Computed values

compound	space group	case	theory	remark	result
HfWN2	P-3m1	-	SevenNet-0 (machine-learned potential)	-	elastic constant C44 82.13 GPa; Poisson's ratio (Hill average) 0.378; longitudinal speed of sound in a polycrystal 6.049 km/s; transverse speed of sound in a polycrystal 2.679 km/s; elastic Debye temperature 409.1 K
Li2MnCl4	Fmmm	V_{Cl}^0 (5-fold site), 28-atom cell, chemical potentials of the pure elements	DFT-PBE	-	formation energy 4.03 eV
half-Heusler LiInSn	-	-	DFT-PBEsol	doubtful	density of states within about 0.2 eV of the Fermi level 0.065 states/eV per atom
Na2CdCl4	Pbam	(010) surface, 5.9-Å-thick slab	DFT-PBE	-	ionization potential 7.01 eV
ordered PdGe0.5Si0.5	P21	(100) surface, 14.8-Å-thick slab	DFT-r2SCAN	-	work function 4.64 eV
MnP-type PdGe	-	(001) surface, 6.3-Å-thick slab	DFT-PBE	-	density of states within about 0.2 eV of the Fermi level 0.517 states/eV per atom
delta-ZnCl2	-	(100) surface, 12.8-Å-thick slab	DFT-PBE	-	ionization potential 7.09 eV
Zn3SSe2	P63mc	(10-10) surface, 3.4-Å-thick slab	HSEsol	-	theoretical band gap 3.33 eV
TiSnS4	C2/m	two-dimensional crystal, 1 ML	DFT (LDA)	-	density of states within about 0.2 eV of the Fermi level 0.163 states/eV per atom
HfNbAl6	C2/m	(010) surface, 3.9-Å-thick slab	DFT-PBE	-	work function 4.16 eV
InGa3Al2N6	R3	neutral N vacancy (site 1 of 4), 24-atom cell	DFT-PBE	-	theoretical widest gap near the Fermi level 2.083 eV; theoretical gap between filled and empty levels 0.000 eV
1T-LiTiS2	P-3m1	Li_{Ti}^0, 36-atom cell, chemical potentials of the pure elements	DFT-PBEsol	-	formation energy 1.35 eV